First-principles data

- Tl2UI4Br2 (C2/m): r2SCAN+U Tl 6s PDOS per atom integrated over occupied states 2.0, centroid of the occupied Tl 6s PDOS (E_VBM = 0) -4.14 eV, Tl 6p PDOS per atom integrated over occupied states 0.8, U 6d PDOS per atom integrated over occupied states 2.3, U 5f PDOS per atom integrated over occupied states 2.8, centroid of the occupied U 5f PDOS (E_VBM = 0) -0.72 eV
- MnPdPtIn (I-4m2, #119): DFT-r2SCAN Mn 3d PDOS per atom integrated over occupied states 5.4, occupied Mn 3d band centre relative to E_F -3.46 eV, Pd 4d PDOS per atom integrated over occupied states 9.4, occupied Pd 4d band centre relative to E_F -3.33 eV, Pt 5d PDOS per atom integrated over occupied states 9.1, occupied Pt 5d band centre relative to E_F -3.57 eV